First-principles data

## α-quartz SiO₂, Li-B pair (Liᵢ–B(Si)), charge +1, spin 1/2, about C1 symmetry, nucleus: O with 2 Si at 1.60 to 1.62 Å, 2.61 Å from the atom with the most spin
HSE06 hybrid DFT results
¹⁷O A_iso: -3.63 MHz
anisotropic part b of the ¹⁷O hyperfine interaction (A∥ = a_iso + 2b): -3.68 MHz
eQV_zz/h at the ¹⁷O nucleus: -5.23 MHz
η_Q: 0.26
net spin within the atom's Voronoi cell: 0.017 electrons
spin-up minus spin-down s occupation in the atom's PAW sphere: 0.001 electrons

## interstitial hydrogen in amorphous indium hafnium oxide (In:Hf = 5:1), q = +1, O–H group with O–In = 2.16, 2.19, 2.62 Å and H···O = 1.87 Å to the next O
r2SCAN meta-GGA results
remark: a learned potential made the glass; this method's wavenumbers just missed their lab check
O-H stretching vibration wavenumber without anharmonic correction: 3477 cm⁻¹
O-H bond length: 0.977 Å
Bader charge of H: 0.58 e

## the reaction Si(CH3)(N(C(CH3)(NCH(CH3)2))(CH(CH3)2))* → SiN(C(CH3)(NCH(CH3)2))(CH(CH3)2)* + CH3* on Co(0001)
optB88-vdW//rev-vdW-DF2 results
remark: the same calculation in rev-vdW-DF2 missed its lab check
forward activation barrier from the adsorbed reactant: 1.71 eV

## monocation [Co(C₂H₂N₃)(C₂H₃N₃)(H₂O)₄]⁺ in water solution, octahedral, quartet, ligand bound by 2 ring N, protonated at ring N; ligand, in any protonation state: 1,2,4-triazole
B3LYP-D4/C-PCM with no outer waters results
shortest bond length from Co to the ligand's ring N: 2.061 Å
longest bond length from Co to the ligand's ring N: 2.106 Å
shortest bond distance between cobalt and an aqua ligand: 2.162 Å
longest Co–OH2 bond length: 2.190 Å

## the reaction SiH4* + Br* → SiH3* + HBr* on Si-terminated TaSi2(10-12) precovered with 7.9 Br per nm², 1.53 nm² cell
r2SCAN+rVV10//rev-vdW-DF2 results
remark: not checked against measurements; the surface itself rearranges; it may split as it lands; the layer rearranges into a higher form than its reference, and a lower one may exist; an adsorbed state may be short-lived; the layer has a lower arrangement that the search missed; may include a further rebuilding of the surface
Δ_rE for separately adsorbed species: 0.61 eV

## beta-Si₃N₄, Ge-Ge pair (Ge(Si)–Ge(Si)), charge -1, spin 1/2, about C1 symmetry, nucleus: Ge with 4 N at 1.87 to 1.93 Å, part of the defect and with the most spin
DD-PBE0 on HSE06 geometries results
remark: this charge is never the stable one; the sign means little, as η is near 1
⁷³Ge quadrupolar coupling constant: 25.3 MHz

## ZnTe [F-43m], Sn on Te's site, charge -2, no free-carrier scattering
r2SCAN + T-matrix and Boltzmann transport results
remark: this method missed its lab check on dopants that give free carriers; the defect's scattering is probably a little low; the change in the bonds probably reaches beyond the atoms calculated
k_L (300 K, defect conc. 1e17 cm⁻³): 18.1 W/mK
lattice thermal conductivity at room temperature for a defect concentration of 1 × 10¹⁸ cm⁻³: 18.0 W/mK
phonon contribution to the thermal conductivity at room temperature with 1 × 10¹⁹ defects per cm³: 17.4 W/mK
κ_latt(300 K) at a defect concentration of 1×10²⁰ cm⁻³: 13.7 W/mK
lattice thermal conductivity (LTC) with 1 × 10^21 defects/cm^3 at room temperature: 6.51 W/mK

## the reaction Al(CH3)2Cl* → Al(CH3)Cl* + CH3* on Al-terminated γ-TiAl(110) precovered with 17.5 F per nm², 1.37 nm² cell
harmonic transition-state theory on optB88-vdW//rev-vdW-DF2 results
remark: the same calculation in rev-vdW-DF2 missed its lab check on clean surfaces' barriers; the layer has a lower arrangement that the search missed; the barrier may be too high, as the path starts above the reactants' lowest state; the surface itself rearranges; the search may have missed a lower arrangement of the layer; may include a further rebuilding of the surface; any barrier to entering the layer is left out; DFT didn't follow the whole path; may be too fast, as any rise to the separated fragments isn't counted
log10 of the probability of reaction per impinging gas molecule at 300 °C, provided the layer does not block it: -2.6

## initially bare Si(100), with buckled dimers (p(2×2)), then modified (added HBr: 1.7 per nm²), recoil ejection of SiBr from the surface, kick along the outward normal to the group SiBr as a whole, which has 3 Si-Si bonds to the surface and whose Si lies 2.08 Å below the highest atom, 1.18 nm² cell at 0 K, one trajectory after a recoil of 18.89 eV
r2SCAN molecular dynamics results
SiBr height at 9.06 fs relative to its initial position: 0.52 Å
SiBr height at 18.48 fs relative to its initial position: 1.04 Å
SiBr height at 28.14 fs relative to its initial position: 1.53 Å
SiBr height at 38.13 fs relative to its initial position: 2.02 Å
SiBr height at 50.23 fs relative to its initial position: 2.57 Å
SiBr height at 61.07 fs relative to its initial position: 3.05 Å

## TaC [#225], La dissolved, chemical potentials bounded by the elemental phases or spontaneous vacancy formation, competing compounds not considered
r2SCAN meta-GGA results
remark: this method missed its lab check
activation energy for Ta-vacancy-mediated diffusion at equilibrium under Ta-rich conditions, referenced to the most stable site: 7.48 eV
Q (V_Ta mechanism, equilibrium, C-rich, from the most stable site): 6.85 eV

## gaseous FeCl, name: iron monochloride
G0W0@ωB97X-D3(BJ)//ωB97X-D3(BJ) results
remark: not checked against measurements; a ground state's spin is unsure
BE of occupied level 1 (levels counted from the highest, degeneracies grouped): 8.1 eV
BE of occupied level 2 (levels counted from the highest, degeneracies grouped): 10.4 eV
BE of occupied level 3 (levels counted from the highest, degeneracies grouped): 11.3 eV
BE of occupied level 4 (levels counted from the highest, degeneracies grouped): 11.4 eV
BE of occupied level 5 (levels counted from the highest, degeneracies grouped): 12.4 eV
BE of occupied level 6 (levels counted from the highest, degeneracies grouped): 12.6 eV

## subsurface interstitial B under the W(100) surface, 1.2 B atoms/nm², most stable site up to 2.15 Å deep
RPBE on rescaled rev-vdW-DF2 geometries results
remark: the same calculation in rev-vdW-DF2 missed its lab check on pure metals; a host atom moved far off its site
formation energy of absorbed B from gas-phase BH₃ with 3/2 H₂(g) as by-product (negative means exothermic): -0.53 eV
energy relative to the adsorbed state B*: 1.72 eV